Simulation summary

Calculations on the AuPSr(100) surface (space group Immm, No. 71) (8.6 Å film) with HSE06 yield an electron affinity of 3.1 eV.

With LDA, we obtain for an ultrathin sheet of CdI₂O₂Pb₂ (space group C2/m, No. 12) (1 layer) an electron affinity of 3.4 eV.

Calculations on the CdGeS₄Tl₂(001) surface (space group I-42m, No. 121) (6.5 Å film) with r2SCAN yield an electron affinity of 5.5 eV.

With LDA, we obtain for the CdPb₃SeTe₃(010) surface (space group Cm, No. 8) (11.0 Å film) an electron affinity of 4.2 eV.